Computed values

At the r2SCAN level, Mo3Al8 in C2/m shows an imaginary dielectric function ε2 (interband only) at 0.5 eV of 3.2, an imaginary dielectric function ε2 (interband only) at 0.75 eV of 6.3, an imaginary dielectric function ε2 (interband only) at 1 eV of 8.8, an imaginary dielectric function ε2 (interband only) at 1.25 eV of 11, an imaginary dielectric function ε2 (interband only) at 1.5 eV of 12 and an imaginary dielectric function ε2 (interband only) at 2 eV of 17.
At the r²SCAN+U level, Ti₂TlF₇ in Cmmm shows a 6s-projected electron count per Tl site in the occupied bands of 1.9, a barycentre of the filled part of the Tl 6s band referenced to the valence band edge Ev of -3.76 eV, a 6p-projected electron count per Tl site in the occupied bands of 0.4, a barycentre of the filled part of the Tl 6p band referenced to the valence band edge Ev of -5.92 eV, a 3d-projected electron count per Ti site in the occupied bands of 1.9 and a barycentre of the filled part of the Ti 3d band referenced to the valence band edge Ev of -3.45 eV.
At the r²SCAN shifted to the HSE06 gap level, Cs₂CO₃ in P2₁/c shows an E_onset (direct absorption, α = 1/μm) of 6.47 eV, a calculated absorption onset energy minus bandgap of 1.39 eV, an E_onset (direct absorption, α = 10/μm) of 7.35 eV, a linear absorption coefficient (direct transitions, 589 nm) of 0.00 per μm and a η_max of an ideal 0.5 μm thick solar cell (direct transitions only) of 0.0 %.
At the r²SCAN+rVV10 level, MgCe₂Rb₃S₆ in C2/m shows a mean energy of the filled sulfur 3p states measured from the Fermi level of -2.36 eV.
At the r2SCAN level, Mg3Pd2Sn3 in Cmcm shows a N_4d(EF) of Pd in states/(eV·Pd atom) of 0.24, a N_5s(EF) of Sn in states/(eV·Sn atom) of 0.054 and a N_5p(EF) of Sn in states/(eV·Sn atom) of 0.68.
At the r2SCAN level, Ce2Ir5B2 in R-3m shows a nearest-neighbour Ir–B distance of 2.14 Å, a shortest Ir–Ir distance of 2.70 Å and a nearest-neighbour Ce–Ir distance of 3.10 Å.
According to r2SCAN, olivine-type InLiSiO₄ has a calculated band gap of 4.0 eV.
According to r²SCAN+rVV10, HgAgCl₄ in P2₁/c has a density-of-states mass md* for holes of 5.6 mₑ, a valence-band effective DOS at room temperature of 3.3e+20 per cm³ and a separation of the two highest valence bands in the VBM spin channel of 0.10 eV.
According to r2SCAN, Zr₅Si₂Te₂ in Cmce has a reflectance at 450 nm of 43 %, a reflectance at 550 nm of 45 %, a reflectance at 633 nm of 51 % and a reflectance at 650 nm of 51 %.
According to r2SCAN, Mn2Hg5 in P4/mbm has a N_3d(EF) of Mn in states/(eV·Mn atom) of 0.41 and a N_5d(EF) of Hg in states/(eV·Hg atom) of 0.010.
According to r2SCAN, Zn₃AuBa₂ in Fmmm has a spectral width of the indefinite-permittivity range of 0.00 eV and an absorptive part ε2 of the interband dielectric function averaged from 800 to 2500 nm of 35.
At the r2SCAN level, Ga₄Y₃Ge₂ in P-62m shows an EFG tensor eigenvalue Vzz for Y of 1.87 ×10²¹ V/m², an EFG asymmetry parameter η at the Y site of 0.48, an EFG tensor eigenvalue Vzz for Ge of -10.9 ×10²¹ V/m², an EFG asymmetry parameter η at the Ge site of 0.00, an absolute value of the nuclear quadrupole coupling constant of germanium of 51.4 MHz and a highest zero-field quadrupole resonance frequency of the Ge nuclei of 8.57 MHz.